Calculated properties

amorphous InGaZnO4 of low density (5.24 g/cm³), In atom (bonded to 4 O at 1.97 to 2.21 Å), defect-free, quenched sample 7 by DFT (r2SCAN) (remark: such values missed their lab check, which had only other elements; a learned potential made the glass; the sign means little, as η is near 1) → quadrupole coupling constant C_Q of ¹¹⁵In -350 MHz, EFG asymmetry parameter η 0.99